DFT results

[r2SCAN] YRuIn3 [Pm-3m]: ratio of absorption cross-section to particle volume for a small sphere suspended in water at wavelengths of 400 to 700 nm = 14 μm²/μm³, ratio of absorption cross-section to particle volume for a small sphere suspended in water at wavelengths of 700 to 1350 nm = 4.4 μm²/μm³
[r2SCAN] monoclinic Sr2InRhO6 [P21/c]: magnetic moment per atom = 0.0 μB/atom